crystal  space group  system  theory  remark  ΔE$_{form}$ (+2% biaxial strain, (001) plane, q = -1, E$_{F}$ at VBM) [meV]
β-Ga2O3  C2/m  Ca on Ga's site next to Mg on Ga's site, in its lowest form at each charge  HSE06  the pair may not be bound; the supercell may bias an open shell's anisotropy; a charge isn't stable at this strain; not checked against measurements  -728